CHfMo5N5 (P3m1), -1.5% isotropic strain within the (11-20) plane / r²SCAN / out-of-plane strain normal to (11-20) 1.191 %
ordered In2S1.5Se1.5 (P2/m) / r2SCAN+D3(BJ) / formation energy -0.7 eV per atom